transition-state theory on r2SCAN+rVV10 (no better than guessing on published processes) gives the initial uptake of MoO2Br2 with no inhibitor on amorphous WO3 with 4.1 OH per nm² (a model of tungsten's native oxide) versus amorphous SiO2 with 4.1 OH per nm² (precursor at 10 Pa) (remark: this method missed its lab check on sticking probabilities; first steps on ideal surfaces, not a film's selectivity; one patch of a glass that a learned potential made; the limits are for a further step that takes 1 s or no time; the slab has a lower form; this approach missed its lab check on selectivity) a lower bound on log10 of the oxidized W:SiO2 uptake-rate ratio at 250 °C of -1.4, a lower bound on log10 of the oxidized W:SiO2 uptake-rate ratio at 400 °C of -1.1, a lower bound on log10 of the oxidized W:SiO2 uptake-rate ratio at 550 °C of -0.9, an upper limit of log10 of the uptake rate on oxidised W over that on SiO2 at 250 °C of 3.0, an upper limit of log10 of the uptake rate on oxidised W over that on SiO2 at 400 °C of 2.4 and an upper limit of log10 of the uptake rate on oxidised W over that on SiO2 at 550 °C of 2.0.